Calculations on Al₄BAs₄Sb (R3m) with PBEsol yield an atomic volume of 22.3 Å3/atom.
With PET-OMat-S (machine-learned potential), we obtain for ordered Ta₀.₂₅Nb₀.₇₅Ni₂Cu (Fmm2) (under an applied pressure of 5 GPa) an atomic volume of 12.4 Å3/atom.
With PET-OMat-S (machine-learned potential), we obtain for Ni₄Zr₃Ge₂Si₂ (Immm) an atomic volume of 14.8 Å3/atom.
With PBEsol, we obtain for V₂CO (P6₃/mmc) an atomic volume of 9.0 Å3/atom.